Q: What does r2SCAN+rVV10 give for initially bare Au(100), after adsorbing 5.9 Cl per nm² (1.34 nm² cell) (remark: from a provisional projection)?
A: The initial-state average ICOHP of the back bonds to Au left unbroken, for surface Au that gains 1 added Cl neighbors is -0.71 eV and the mean ICOHP of the intact Au–Au back bonds after modification, for surface Au bonded to 1 added Cl is -0.66 eV.